Calculated properties

Compound, Case, Theory, Remark, Log10 of the uptake rate on nitrided Si over that on HfO2 (250 °C), Log10 of the uptake rate on nitrided Si over that on HfO2 (400 °C), Log10 of the uptake rate on nitrided Si over that on HfO2 (550 °C)
"Si(100)-(2×1), with one NH2 and one H on each dimer, and every NH2 on the same side of the row versus amorphous HfO2 with 6.7 OH per nm²", "initial uptake of MoO2Cl2 with no inhibitor, p_precursor = 10 Pa", transition-state theory on r2SCAN+rVV10 (no better than guessing on published processes), "this method missed its lab check on sticking probabilities; first steps on ideal surfaces, not a film's selectivity; one patch of a glass that a learned potential made; this approach missed its lab check on selectivity", -0.8, -1.6, -2.1